How well do first-principles methods describe svyatoslavite (CaAl2Si2O8)?

Density
- calculated, DFT (r2SCAN): 2.7 g/cm³
- measured: 2.687 g/cm³ (svyatoslavite, X-ray cell)
- measured: 2.7 g/cm³ (svyatoslavite, monoclinic)
- measured: 2.695 g/cm³ (svyatoslavite, specific gravity)